Ba4Zr2TiNbO12 (I4/mmm)
functional: SevenNet-0 (machine-learned potential)
energy of formation: -3.12 eV/atom

K2AuBi intermetallic (Cmcm)
functional: r2SCAN
remark: doubtful: it includes the strain energy of another functional's geometry
energy of formation: -0.52 eV/atom

nickel carbonate (R-3c)
functional: PBEsol
remark: not the ground state
energy of formation: -1.17 eV/atom
observed: formation enthalpy = -680 kJ/mol (298 K)

Al2NP (R3m)
functional: PBEsol
remark: doubtful: it includes the strain energy of another functional's geometry
energy of formation: -0.69 eV/atom